First-principles data

Crystal  Symmetry  Functional  Lowest plasmon energy for the most conductive or the average polarisation [eV]
InPd₂Lu₂  P4/mbm  r2SCAN, for the best-conducting or the mean polarisation  13.47